DFT results

Q: What does DFT (r2SCAN) give for BeHg6Te7 [R3]?
A: The bulk modulus is 42 GPa.

Task: estimate the DFT (PBEsol) result for Co3Ni [P63/mmc] (-0.8% uniaxial strain along [1-100]).
Answer: net magnetic moment 1.4 μB per atom